UPtCu₄ [F4̄3m] by MACE-MPA-0 (machine-learned potential) => Hill shear modulus 58.18 GPa, Young's modulus E in the Hill approximation 153.0 GPa, elastic stiffness constant C11 211.8 GPa, elastic stiffness constant C12 101.2 GPa, elastic stiffness constant C44 60.21 GPa, Poisson's ratio from the Hill-averaged bulk and shear moduli 0.315
Cd₂Hg₄S₃Se₃ [P3m1] by Stillinger-Weber (force field) => Hill shear modulus 25.47 GPa, Young's modulus E in the Hill approximation 66.85 GPa, elastic stiffness constant C11 96.30 GPa, elastic stiffness constant C12 44.08 GPa, elastic stiffness constant C13 38.82 GPa, elastic stiffness constant C33 98.49 GPa
Y₃ZrAs₄ [Cmmm] by PET-OMat-S (machine-learned potential) => Hill shear modulus 53.27 GPa, Young's modulus E in the Hill approximation 132.0 GPa, Poisson's ratio from the Hill-averaged bulk and shear moduli 0.239, speed of sound (longitudinal, polycrystalline) 5.161 km s⁻¹, transverse elastic wave velocity in the polycrystal 3.023 km s⁻¹, ΘD (elastic) 348.8 K
Ta₆CrMo₅ [Immm] by MACE-MPA-0 (machine-learned potential) => Hill shear modulus 85.03 GPa, Young's modulus E in the Hill approximation 231.3 GPa, Poisson's ratio from the Hill-averaged bulk and shear moduli 0.360, speed of sound (longitudinal, polycrystalline) 5.370 km s⁻¹, transverse elastic wave velocity in the polycrystal 2.512 km s⁻¹, ΘD (elastic) 330.0 K
Ni₆PtPd [Cm] by EAM (force field) => Hill shear modulus 68.29 GPa, Young's modulus E in the Hill approximation 183.2 GPa, Poisson's ratio from the Hill-averaged bulk and shear moduli 0.341, speed of sound (longitudinal, polycrystalline) 4.946 km s⁻¹, transverse elastic wave velocity in the polycrystal 2.427 km s⁻¹, ΘD (elastic) 357.4 K
Hf₂Fe₇ [C2/m] by PET-OMat-S (machine-learned potential) => Hill shear modulus 54.94 GPa, Young's modulus E in the Hill approximation 146.5 GPa, Poisson's ratio from the Hill-averaged bulk and shear moduli 0.334, speed of sound (longitudinal, polycrystalline) 4.597 km s⁻¹, transverse elastic wave velocity in the polycrystal 2.297 km s⁻¹, ΘD (elastic) 324.2 K
MnFe₂Pd₂Ni₇ [Pmm2] by MACE-MPA-0 (machine-learned potential) => Hill shear modulus 89.48 GPa, Young's modulus E in the Hill approximation 231.2 GPa, Poisson's ratio from the Hill-averaged bulk and shear moduli 0.292, speed of sound (longitudinal, polycrystalline) 5.811 km s⁻¹, transverse elastic wave velocity in the polycrystal 3.150 km s⁻¹, ΘD (elastic) 455.5 K
Pb₃Sn₂ZnS₆ [C2/m] by PET-OMAD-S (machine-learned potential) => Hill shear modulus 22.56 GPa, Young's modulus E in the Hill approximation 58.46 GPa, Poisson's ratio from the Hill-averaged bulk and shear moduli 0.295, speed of sound (longitudinal, polycrystalline) 3.434 km s⁻¹, transverse elastic wave velocity in the polycrystal 1.850 km s⁻¹, ΘD (elastic) 214.8 K
Ti₃Ni₄Ge₄ [Immm] by PET-OMat-S (machine-learned potential) => Hill shear modulus 68.27 GPa, Young's modulus E in the Hill approximation 178.3 GPa, Poisson's ratio from the Hill-averaged bulk and shear moduli 0.306, speed of sound (longitudinal, polycrystalline) 5.818 km s⁻¹, transverse elastic wave velocity in the polycrystal 3.078 km s⁻¹, ΘD (elastic) 424.9 K
TaNb₄CrC₃ [Cm] by SevenNet-0 (machine-learned potential) => Hill shear modulus 65.75 GPa, Young's modulus E in the Hill approximation 177.7 GPa, Poisson's ratio from the Hill-averaged bulk and shear moduli 0.351, speed of sound (longitudinal, polycrystalline) 5.768 km s⁻¹, transverse elastic wave velocity in the polycrystal 2.762 km s⁻¹, ΘD (elastic) 386.3 K
Cu6TiWSe8 [F-43m] by PET-OMAD-S (machine-learned potential) => Hill shear modulus 13.75 GPa, Young's modulus E in the Hill approximation 38.13 GPa, elastic stiffness constant C11 68.50 GPa, elastic stiffness constant C12 49.57 GPa, elastic stiffness constant C44 17.66 GPa, Poisson's ratio from the Hill-averaged bulk and shear moduli 0.386
Ta4Pd3Au [Pm] by MACE-MPA-0 (machine-learned potential) => Hill shear modulus 26.46 GPa, Young's modulus E in the Hill approximation 75.76 GPa, Poisson's ratio from the Hill-averaged bulk and shear moduli 0.431, speed of sound (longitudinal, polycrystalline) 3.801 km s⁻¹, transverse elastic wave velocity in the polycrystal 1.319 km s⁻¹, ΘD (elastic) 173.9 K
ZrTiVN₃ [P3m1] by PET-OMat-S (machine-learned potential) => Hill shear modulus 127.3 GPa, Young's modulus E in the Hill approximation 325.5 GPa, elastic stiffness constant C11 385.8 GPa, elastic stiffness constant C12 139.1 GPa, elastic stiffness constant C13 193.0 GPa, elastic stiffness constant C33 390.3 GPa
V₂GaS₄ [Fd3̄m] by MACE-MPA-0 (machine-learned potential) (remark: not the ground state) => Hill shear modulus 34.31 GPa, Young's modulus E in the Hill approximation 90.31 GPa, elastic stiffness constant C11 127.4 GPa, elastic stiffness constant C12 59.14 GPa, elastic stiffness constant C44 34.41 GPa, Poisson's ratio from the Hill-averaged bulk and shear moduli 0.316
La₂InGaC₂O₂ [P3m1] by SevenNet-0+D3(BJ) (machine-learned potential) => Hill shear modulus 38.63 GPa, Young's modulus E in the Hill approximation 104.6 GPa, elastic stiffness constant C11 181.0 GPa, elastic stiffness constant C12 97.01 GPa, elastic stiffness constant C13 90.88 GPa, elastic stiffness constant C33 156.7 GPa
Dy₄SnSiS₂ [I4̄m2] by SevenNet-0 (machine-learned potential) => Hill shear modulus 23.46 GPa, Young's modulus E in the Hill approximation 63.86 GPa, elastic stiffness constant C11 182.3 GPa, elastic stiffness constant C12 24.27 GPa, elastic stiffness constant C13 26.87 GPa, elastic stiffness constant C33 169.1 GPa
YAgSe₂ [P4̄2₁m] by SevenNet-0 (machine-learned potential) => Hill shear modulus 20.71 GPa, Young's modulus E in the Hill approximation 54.51 GPa, elastic stiffness constant C11 75.96 GPa, elastic stiffness constant C12 40.23 GPa, elastic stiffness constant C13 36.91 GPa, elastic stiffness constant C33 66.52 GPa
Mg3LiAg2 [P4/mmm] by SevenNet-0 (machine-learned potential) => Hill shear modulus 13.54 GPa, Young's modulus E in the Hill approximation 36.81 GPa, elastic stiffness constant C11 53.49 GPa, elastic stiffness constant C12 43.67 GPa, elastic stiffness constant C13 39.24 GPa, elastic stiffness constant C33 46.11 GPa
Cs3Ag2I [P4/mmm] by LDA (remark: doubtful: it relaxed to a cell whose proportions differ from the given one's by over 8%) => Hill shear modulus 8.74 GPa, Young's modulus E in the Hill approximation 22.15 GPa, elastic stiffness constant C11 23.14 GPa, elastic stiffness constant C12 13.27 GPa, elastic stiffness constant C13 10.49 GPa, elastic stiffness constant C33 28.07 GPa
BaWPO₆ [P312] by MACE-MPA-0 (machine-learned potential) => Hill shear modulus 42.55 GPa, Young's modulus E in the Hill approximation 112.2 GPa, elastic stiffness constant C11 228.8 GPa, elastic stiffness constant C12 123.4 GPa, elastic stiffness constant C13 49.83 GPa, elastic stiffness constant C33 115.2 GPa
Mn₃Fe₂Ni₂ [Imm2] by MACE-MPA-0 (machine-learned potential) => Hill shear modulus 74.77 GPa, Young's modulus E in the Hill approximation 182.7 GPa, Poisson's ratio from the Hill-averaged bulk and shear moduli 0.222, speed of sound (longitudinal, polycrystalline) 5.048 km s⁻¹, transverse elastic wave velocity in the polycrystal 3.017 km s⁻¹, ΘD (elastic) 442.0 K
BaCd₂ [Imma] by MACE-MPA-0 (machine-learned potential) => Hill shear modulus 10.96 GPa, Young's modulus E in the Hill approximation 28.15 GPa, Poisson's ratio from the Hill-averaged bulk and shear moduli 0.284, speed of sound (longitudinal, polycrystalline) 2.449 km s⁻¹, transverse elastic wave velocity in the polycrystal 1.345 km s⁻¹, ΘD (elastic) 139.0 K
Cd₄SSe₂Te [P4/mmm] by PET-MAD-S 1.6 (machine-learned potential) => Hill shear modulus 29.56 GPa, Young's modulus E in the Hill approximation 76.20 GPa, elastic stiffness constant C11 98.16 GPa, elastic stiffness constant C12 44.36 GPa, elastic stiffness constant C13 38.33 GPa, elastic stiffness constant C33 103.2 GPa
Na6PO5Br [F-43m] by SG4 => Hill shear modulus 15.60 GPa, Young's modulus E in the Hill approximation 41.43 GPa, elastic stiffness constant C11 59.35 GPa, elastic stiffness constant C12 30.66 GPa, elastic stiffness constant C44 16.49 GPa